monoclinic ordered Ba0.25Sr0.25Ca0.5Se (#10), (10-1) slab, Se-terminated, with SrCa beneath, from the bulk band edges by r2SCAN+rVV10 -> ionization energy 4.98 eV
monoclinic AlCuSeS (#9), (11-1) slab, Se-terminated, with Al, Se and Al beneath, from the bulk band edges by DFT-HSE06 -> ionization energy 6.20 eV
Ag2BeSiS4 (I-4), (112) surface, ending in half a plane of S over 2 S and Ag2BeSi, from the bulk band edges by DFT-r2SCAN -> ionization energy 6.56 eV
monoclinic CuLaS2 (#14), (011) slab, Cu-terminated, with S beneath, from the bulk band edges by DFT-r2SCAN -> ionization energy 4.83 eV
Mg2CdS3 (Fdd2), (132) surface, ending in Mg2CdS3 over Mg2CdS3, from the bulk band edges by DFT-HSE06 -> ionization energy 7.04 eV
orthorhombic Ru2Ba3LiO9 (#63), (001) slab, terminated by a half-occupied layer of Li, with BaO3 beneath, from the bulk band edges by DFT-r2SCAN -> ionization energy 4.21 eV
tetragonal Al2IrRhFe2Ti2 (#115), (100) slab, TiFeRhAl-terminated, with TiFeIrAl beneath, from the bulk band edges by DFT-r2SCAN -> ionization energy 4.41 eV
tetragonal ordered Mg0.25Hg0.75Se (#121), (110) slab, MgHgSe2-terminated, with Hg2Se2 beneath, from the bulk band edges by DFT-HSE06 -> ionization energy 5.96 eV
monoclinic Ba2P6O17 (#4), (10-1) slab, terminated by O (out of BaO), with a half-occupied layer of O, a half-occupied layer of O, P, O, Ba (out of BaO) and O beneath, from the bulk band edges by DFT-r2SCAN -> ionization energy 9.16 eV
orthorhombic HfCuTlS3 (#63), (021) slab, Cu-terminated, with S beneath, from the bulk band edges by DFT-r2SCAN -> ionization energy 4.63 eV
triclinic NaPTeO5 (#2), (001) slab, O-terminated, with Na beneath, from the bulk band edges by DFT-r2SCAN -> ionization energy 7.10 eV
BaSr5Te6 (C2/m), (131) surface, ending in BaSr5Te6 over BaSr5Te6, from the bulk band edges by r2SCAN+rVV10 -> ionization energy 4.65 eV
SrSiO3 (Pm-3m), (210) surface, ending in half a plane of SrO over SiO2, from the bulk band edges by DFT-r2SCAN -> ionization energy 5.04 eV
β-SbO2, (11-1) slab, terminated by O (out of SbO), with Sb (out of SbO) and O beneath, from the bulk band edges by DFT-HSE06 -> ionization energy 6.91 eV
Ca2Fe3O8 (P-1), (010) surface, ending in O over O and Fe, from the bulk band edges by DFT-HSE06 -> ionization energy 6.53 eV
rhombohedral InLaBa3O6 (#167), (10-11) slab, terminated by a half-occupied layer of BaLa, with O beneath, from the bulk band edges by DFT-HSE06 -> ionization energy 3.80 eV
monoclinic ZnLu2O4 (#12), (311) slab, terminated by 2 Lu, with ZnO4 beneath, from the bulk band edges by DFT-HSE06 -> ionization energy 6.03 eV
monoclinic Nb2O2F3 (#15), (001) slab, F-terminated, with O beneath, from the bulk band edges by DFT-HSE06 -> ionization energy 4.44 eV
monoclinic LaBaBS4 (#11), (10-1) slab, B-terminated, with S beneath, from the bulk band edges by DFT-r2SCAN -> ionization energy 5.12 eV
triclinic ZrNa2Ge2O7 (#2), (011) slab, O-terminated, with Zr beneath, from the bulk band edges by DFT-HSE06 -> ionization energy 6.90 eV
tetragonal InAg2BSe4 (#82), (101) slab, Ag-terminated, with Se beneath, from the bulk band edges by DFT-r2SCAN -> ionization energy 5.43 eV
BaGa2Se4 (Cccm), (001) surface, ending in half a plane of Ba over Se, from the bulk band edges by DFT-HSE06 -> ionization energy 4.58 eV
NdPO4 (P6222), (21-30) surface, ending in O (out of Nd2P2O2) over NdPO3 (out of NdPO6), O, NdPO2 (out of Nd2P2O2), O, NdPO5 (out of NdPO6) and O, from the bulk band edges by DFT-r2SCAN (remark: 4f levels left out) -> ionization energy 7.81 eV
orthorhombic V2SrO5 (#59), (010) slab, O-terminated, with V, O and SrO beneath, from the bulk band edges by DFT-HSE06 -> ionization energy 6.23 eV
K2NiF4-type Ca2SiO4, (101) slab, terminated by a half-occupied layer of Ca, with O beneath, from the bulk band edges by DFT-HSE06 -> ionization energy 4.10 eV
cubic Ru2Y2O7 (#227), (100) slab, terminated by a half-occupied layer of Y2Ru2, with O beneath, from the bulk band edges by DFT-r2SCAN -> ionization energy 3.37 eV
orthorhombic Pd3Na2O4 (#71), (001) slab, Na-terminated, with 2 O beneath, from the bulk band edges by DFT-HSE06 (remark: The ionisation energy lies outside the usual range, so it may be wrong) -> ionization energy 2.31 eV
tetragonal SnMnGeO6 (#102), (101) slab, O-terminated, with MnO beneath, from the bulk band edges by DFT-HSE06 -> ionization energy 8.57 eV
C10H14CdN4O4 (P-1), (011) surface, ending in H over H (out of NH2), C, C (out of CN), C, H, N (out of CN), NH (out of NH2), H and C, from the bulk band edges by r2SCAN+rVV10 -> ionization energy 5.42 eV
PBr7 (Pnma), (111) surface, ending in Br over Br and 2 Br, from the bulk band edges by r2SCAN+rVV10 -> ionization energy 6.36 eV
orthorhombic FeNaK2O3 (#67), (111) slab, K-terminated, with O beneath, from the bulk band edges by r2SCAN+U -> ionization energy 3.06 eV
tetragonal ordered BeTe0.5Se0.5 (#115), (100) slab, BeSe-terminated, with BeTe beneath, from the bulk band edges by DFT-HSE06 -> ionization energy 5.71 eV